Calculated properties

Crystal, Symmetry, Functional, Result
Ti3Pd4Zn4, Immm, r2SCAN, mean Ti Bader volume 10.3 Å³; mean Pd Bader volume 19.2 Å³; mean Zn Bader volume 13.8 Å³
monoclinic Cs7Co4Se8, C2/c, r²SCAN+rVV10, mean Cs Bader volume 38.9 Å³; mean Co Bader volume 12.3 Å³; mean Se Bader volume 39.6 Å³
orthorhombic Cr5Mn6Al, Cmmm, r2SCAN, mean Cr Bader volume 13.8 Å³; mean Mn Bader volume 14.7 Å³; mean Al Bader volume 13.5 Å³
trigonal Na2PdTeO6, P-31c, r2SCAN, mean Na Bader volume 8.2 Å³; mean Pd Bader volume 10.8 Å³; mean Te Bader volume 8.9 Å³; mean O Bader volume 14.6 Å³